Calculated properties

crystal & space group & case & functional & calculated Eg (direct) [eV] \\
\hline
AlBN2 & P3m1 & +3% biaxial strain in the (0001) plane & r²SCAN & 4.816 \\
ZrHf2SSe5 & P3m1 & uniaxial strain ∥ [0001]: +1% & LDA & 1.072 \\